Calculations on Cu$_3$DyS$_3$ (R$\bar{3}$, no. 148) with r2SCAN yield a d$_{NN}$(Cu–S) of 2.31 Å and a d$_{NN}$(Dy–S) of 2.74 Å.
Calculations on C$_4$Cl$_2$K$_2$N$_4$Pt (P2$_1$/c, no. 14) with r2SCAN yield a d$_{NN}$(C–N) of 1.16 Å, a d$_{NN}$(Pt–C) of 2.00 Å, a d$_{NN}$(Pt–Cl) of 2.36 Å and a d$_{NN}$(K–N) of 2.84 Å.
With r2SCAN+U, we obtain for Mg10FeO11 (P-1) a d$_{NN}$(Mg–O) of 2.07 Å and a d$_{NN}$(Fe–O) of 2.10 Å.
Calculations on AgSc$_2$Si$_3$ (Fmmm, no. 69) with r2SCAN yield a Si–Si nearest-neighbor distance of 2.29 Å, a d$_{NN}$(Ag–Si) of 2.36 Å, a d$_{NN}$(Sc–Si) of 2.91 Å and a d$_{NN}$(Sc–Ag) of 2.99 Å.
With r2SCAN, we obtain for SrMg3Pd (P21/m) a d$_{NN}$(Mg–Pd) of 2.71 Å and a d$_{NN}$(Sr–Pd) of 3.10 Å.
Calculations on Al$_2$CuPd$_8$ (C2/m, no. 12) with r2SCAN yield a d$_{NN}$(Pd–Al) of 2.49 Å and a d$_{NN}$(Pd–Cu) of 2.54 Å.
With r2SCAN+rVV10, we obtain for Ba$_2$BiCdP (P2$_1$/m, no. 11) a d$_{NN}$(Cd–P) of 2.47 Å, a d$_{NN}$(Cd–Bi) of 2.90 Å and a d$_{NN}$(Ba–P) of 3.06 Å.
With r2SCAN, we obtain for CsCuF$_6$Hg (Imma, no. 74) a d$_{NN}$(Cu–F) of 1.88 Å, a d$_{NN}$(Hg–F) of 2.20 Å and a d$_{NN}$(Cs–F) of 3.05 Å.
With r2SCAN+rVV10, we obtain for Ba$_4$I$_3$Rh (P2/c, no. 13) a d$_{NN}$(Ba–Rh) of 2.89 Å and a d$_{NN}$(Ba–I) of 3.47 Å.
Calculations on Al$_2$CuFe (Fm$\bar{3}$m, no. 225) with r2SCAN yield a d$_{NN}$(Cu–Al) of 2.54 Å and a d$_{NN}$(Fe–Al) of 2.54 Å.
With r2SCAN+rVV10, we obtain for Fr2Co3S4 (Ibam) a d$_{NN}$(Co–S) of 2.29 Å and a d$_{NN}$(Fr–S) of 3.58 Å.
With r2SCAN, we obtain for ZrCoGe (P-62m) a d$_{NN}$(Co–Ge) of 2.48 Å and a d$_{NN}$(Zr–Ge) of 2.72 Å.
Calculations on F$_{14}$Ga$_3$Na$_5$ (P2$_1$/c, no. 14) with r2SCAN yield a d$_{NN}$(Ga–F) of 1.85 Å and a d$_{NN}$(Na–F) of 2.22 Å.
Calculations on B$_6$Fe$_3$Y$_2$ (Cmmm, no. 65) with r2SCAN yield a B–B nearest-neighbor distance of 1.75 Å, a d$_{NN}$(Fe–B) of 2.18 Å and a d$_{NN}$(Y–B) of 2.73 Å.
Calculations on Ta$_{14}$VW (Cmmm, no. 65) with r2SCAN yield a d$_{NN}$(Ta–W) of 2.77 Å, a d$_{NN}$(Ta–V) of 2.78 Å and a Ta–Ta nearest-neighbor distance of 2.84 Å.
Calculations on O$_2$S$_2$Sb$_3$ (C2/m, no. 12) with r2SCAN+rVV10 yield a d$_{NN}$(Sb–O) of 2.05 Å and a d$_{NN}$(Sb–S) of 2.57 Å.
With r2SCAN, we obtain for TiRhGa5 (P4/mmm) a d$_{NN}$(Rh–Ga) of 2.49 Å, a Ga–Ga nearest-neighbor distance of 2.79 Å and a d$_{NN}$(Ti–Ga) of 2.79 Å.
Calculations on Cl$_8$PbRb$_2$Rh (P$\bar{1}$, no. 2) with r2SCAN+rVV10 yield a d$_{NN}$(Rh–Cl) of 2.34 Å, a d$_{NN}$(Pb–Cl) of 2.63 Å and a d$_{NN}$(Rb–Cl) of 3.20 Å.
With r2SCAN, we obtain for Mg$_2$Rh$_3$Si (Cmmm, no. 65) a d$_{NN}$(Rh–Si) of 2.49 Å and a d$_{NN}$(Mg–Rh) of 2.57 Å.
With r2SCAN, we obtain for Ca$_2$In$_3$Pd (P6$_3$/mmc, no. 194) a d$_{NN}$(Pd–In) of 2.87 Å and a d$_{NN}$(Ca–In) of 3.33 Å.
With r2SCAN+rVV10, we obtain for Nb2NiSe6 (C2/m) a d$_{NN}$(Ni–Se) of 2.31 Å and a d$_{NN}$(Nb–Se) of 2.59 Å.
With r2SCAN, we obtain for Hf$_4$In$_5$Sc (P4/mmm, no. 123) a Hf–Hf nearest-neighbor distance of 3.11 Å, an In–In nearest-neighbor distance of 3.11 Å and a Sc–Sc nearest-neighbor distance of 3.11 Å.
Calculations on Sn$_2$Sr (R$\bar{3}$m, no. 166) with r2SCAN yield a Sn–Sn nearest-neighbor distance of 2.93 Å and a d$_{NN}$(Sr–Sn) of 3.46 Å.
With r2SCAN, we obtain for Bi$_2$InLiO$_6$ (R3, no. 146) a d$_{NN}$(Li–O) of 2.05 Å, a d$_{NN}$(Bi–O) of 2.10 Å and a d$_{NN}$(In–O) of 2.13 Å.